Formula, Space group, Case, Theory, Result
HfZrN, Pmn21, "(100) surface, 6.5 Å film", DFT-PBE, electronic density of states near the Fermi level (within about 0.2 eV) 0.872 states/eV per atom
ordered Mg0.75Cd0.25F2, Pmmm, "neutral H interstitial defect, cell size N_atoms = 36", DFT-PBEsol, calculated maximum bandgap in the neighbourhood of the Fermi energy 4.224 eV; calculated energy gap between occupied and unoccupied states 0.000 eV